Computed values

Q: What does binary-encounter-Bethe (BEB) theory on Hartree-Fock orbitals with an ωB97M-V threshold give for gaseous C2F5Cl (name: chloropentafluoroethane) (remark: not checked against measurements)?
A: The electron-impact ionization rate constant (Maxwellian EEDF, T<sub>e</sub> = 2 eV) is 4.3e-17 m³/s, the electron-impact ionization rate constant (Maxwellian EEDF, T<sub>e</sub> = 3 eV) is 5.5e-16 m³/s, the electron-impact ionization rate constant (Maxwellian EEDF, T<sub>e</sub> = 5 eV) is 5.3e-15 m³/s and the electron-impact ionization rate constant (Maxwellian EEDF, T<sub>e</sub> = 10 eV) is 4e-14 m³/s.

Task: estimate the binary-encounter-Bethe (BEB) theory on Hartree-Fock orbitals with an ωB97M-V threshold result for gaseous SiMe3I (name: iodotrimethylsilane) (remark: not checked against measurements).
Answer: electron-impact ionization rate constant (Maxwellian EEDF, T<sub>e</sub> = 2 eV) 7.6e-16 m³/s, electron-impact ionization rate constant (Maxwellian EEDF, T<sub>e</sub> = 3 eV) 5.2e-15 m³/s, electron-impact ionization rate constant (Maxwellian EEDF, T<sub>e</sub> = 5 eV) 3e-14 m³/s and electron-impact ionization rate constant (Maxwellian EEDF, T<sub>e</sub> = 10 eV) 1.4e-13 m³/s

Task: estimate the binary-encounter-Bethe (BEB) theory on Hartree-Fock orbitals with an ωB97M-V threshold result for gaseous PdH (name: palladium monohydride) (remark: not checked against measurements; Hartree-Fock's electronic state may differ from DFT's).
Answer: electron-impact ionization rate constant (Maxwellian EEDF, T<sub>e</sub> = 2 eV) 2.8e-16 m³/s, electron-impact ionization rate constant (Maxwellian EEDF, T<sub>e</sub> = 3 eV) 1.9e-15 m³/s, electron-impact ionization rate constant (Maxwellian EEDF, T<sub>e</sub> = 5 eV) 1.1e-14 m³/s and electron-impact ionization rate constant (Maxwellian EEDF, T<sub>e</sub> = 10 eV) 5e-14 m³/s

Q: What does binary-encounter-Bethe (BEB) theory on Hartree-Fock orbitals with an ωB97M-V threshold give for gaseous Hf(SH)2 (name: bis(sulfanyl)hafnium) (remark: not checked against measurements; Hartree-Fock's electronic state may differ from DFT's)?
A: The electron-impact ionization rate constant (Maxwellian EEDF, T<sub>e</sub> = 2 eV) is 1e-15 m³/s, the electron-impact ionization rate constant (Maxwellian EEDF, T<sub>e</sub> = 3 eV) is 6.1e-15 m³/s, the electron-impact ionization rate constant (Maxwellian EEDF, T<sub>e</sub> = 5 eV) is 3e-14 m³/s and the electron-impact ionization rate constant (Maxwellian EEDF, T<sub>e</sub> = 10 eV) is 1.2e-13 m³/s.